freestanding (111)-oriented HfO₂ thin film 5 cation layers thick, cut from the ferroelectric orthorhombic Pca2_1 phase, polar axis ∥ c, double-sided NH₃ adsorption at 3 per 45 Å² per face / PBEsol on r²SCAN+rVV10 geometries (remark: not checked against measurements; sensitive to the arrangement of H) / vacuum level offset ΔE_vac (positive polar face minus negative polar face): -1.43 eV
amorphous InGaZnO_x (In/Ga/Zn molar ratio 1/3/2), Ga atom (neighbours O at 1.83, 1.89 and 1.93 Å; H at 1.55 Å; nearest metal Ga at 3.11 Å; 1.55 Å from the defect) at an O vacancy holding one H (charge -1; as H on metal; the missing O was bonded to 3 Ga; nearest metals Ga at 1.4 Å, In at 2.1 Å, Zn at 2.4 Å, Ga at 3.3 Å and Ga at 3.4 Å) / LAK ΔSCF on r²SCAN geometries (remark: not checked against measurements; a learned potential made the glass; metals trap two of the electrons, and in HSE06 such forms are almost never as stable as charge +1; without the cell's charged background, about 0.2 eV higher per unit of positive charge) / ΔBE(Ga 2p) relative to the Ga mean in the defect-free film: -0.25 eV
gaseous BH2(CF3), name: (trifluoromethyl)borane / ωB97M-V//ωB97X-D3(BJ) / F 2p weight in the hole orbital created by vertical ionization: 46 % / B 2p weight in the hole orbital created by vertical ionization: 23 % / C 2p weight in the hole orbital created by vertical ionization: 12 % / H 1s weight in the hole orbital created by vertical ionization: 10 % / C 2s weight in the hole orbital created by vertical ionization: 5 % / weight of the vertical-ionisation hole orbital outside the span of the occupied free-atom shells: 6 %
O-deficient site (V_O) with added H close to the a-HfO₂/a-In₂O₃ interface, at a depth of 0.0 Å in amorphous HfO₂ from interface 1 / DFT (r2SCAN) (remark: one site in one model; a lower structure may be missing; the passivant doesn't stay bonded at the defect; binding against interstitial H probably comes from the glass's unlike sites, not an attraction; includes a wider rearrangement of the stack; its depth differs with its charge; not checked against measurements) / binding energy (positive if bound) relative to interstitial H 5.4 Å into the amorphous HfO₂, Fermi level at mid-gap of amorphous In₂O₃: 0.46 eV
diamond-cubic germanium, P-P pair (P_Ge–P_Ge), ground-state configuration in each charge state / DFT (r2SCAN) (remark: the pair may not be bound) / V_rel (q = +2, EF = VBM): -4.1 Å³ / defect relaxation volume in charge state +2 at EF = E_CBM: 10.8 Å³ / change in formation energy per unit tensile biaxial strain in the (001) plane for charge state +2 with the Fermi level at the valence band maximum: 24 meV/% / strain sensitivity of the defect formation energy under [110] uniaxial tensile stress, signed minimum over orientations (q = +2, Fermi level at VBM): 11 meV/% / max. dE_f/dε over orientations (uniaxial stress ∥ [110], tensile ε > 0, q = +2, EF = E_VBM): 12 meV/%
(110) face of bare molybdenum, ordered monolayer of the phosphonic acid C11H25O3P (R-PO(OH)2 → RPO3H* + ½ H2, R = undecyl), 1-molecule cell, 4.77 molecules/nm² / BEEF-vdW on rev-vdW-DF2 geometries (remark: this kind of calculation missed its lab check; such changes were mostly too negative) / WF shift vs. uncoated substrate: -2.51 eV
wurtzite-structure Al₀.₆₇Sc₀.₃₃N containing 8.33 at.% zinc and 8.33 at.% silicon relative to total cations, zero pressure, one Al₂₄Sc₁₆Si₄Zn₄N₄₈ SQS / DFT (LDA) (remark: not checked against measurements) / lattice parameter a: 3.236 Å / c lattice parameter: 4.948 Å
one F atom on free-standing monolayer h-BN with a single B vacancy, where it lands / r²SCAN+rVV10 / size of the largest atomic moment that opposes the main one (in its PAW sphere): 0.61 μB / size of the largest atomic moment (in its PAW sphere): 0.61 μB
amorphous In-Ga oxide (In:Ga = 1:5), O atom (bonded to 2 In and 1 Ga; to 2 In and 2 Ga without the defect; 2.93 Å from the defect) at an O vacancy (charge 0; the missing O was bonded to 4 Ga; nearest metals Ga at 1.3 Å, Ga at 1.6 Å, Ga at 2.3 Å, Ga at 2.3 Å and Ga at 3.4 Å) / DFT (r2SCAN) (remark: such values missed their lab check; a learned potential made the glass) / C_Q(¹⁷O): 3.18 MHz / electric-field-gradient (EFG) asymmetry η: 0.64
wurtzite zinc(II) oxide (P6₃mc), F-vacancy pair (F_O–V_Zn), ground-state configuration in each charge state / hybrid DFT (HSE06) (remark: not checked against measurements) / formation energy relative to the unstrained crystal at -1.5% hydrostatic volume strain, charge -1, Fermi energy at the valence band edge: 40 meV / formation energy relative to the unstrained crystal at +1.5% hydrostatic volume strain, charge -1, Fermi energy at the valence band edge: -56 meV / strain-induced shift in formation energy under -2% in-plane biaxial strain on (001), q = -1, EF = E_VBM: 34 meV / strain-induced shift in formation energy under +2% in-plane biaxial strain on (001), q = -1, EF = E_VBM: -136 meV / change in defect formation energy at -1% strain under uniaxial stress along [100] for charge state -1, most favorable orientation, Fermi level at the VBM: -13 meV / change in defect formation energy at +1% strain under uniaxial stress along [100] for charge state -1, most favorable orientation, Fermi level at the VBM: -34 meV
surface step CH₂CH* + O* → C₂H₂* + OH* on the (101̄5) face of ruthenium / rev-vdW-DF2 (remark: not checked against measurements) / reaction energy for separately adsorbed reactants and products: -0.22 eV
pseudomorphic Os film on the bare MgO(100) surface, 3 ML / r²SCAN+rVV10 / work function (WF): 5.12 eV / d_min(first layer–O_sub): 2.16 Å / Bader charge q per atom, first atomic layer: -0.22 e / magnitude of the Hirshfeld spin population N↑ − N↓ per atom in the top layer: 1.02 Bohr magnetons / top-layer d-band centroid relative to the Fermi energy: -1.25 eV